First-principles data

* SrPt2Cd3 [P6/mmm, hexagonal]: r²SCAN+SOC formation energy -0.49 eV per atom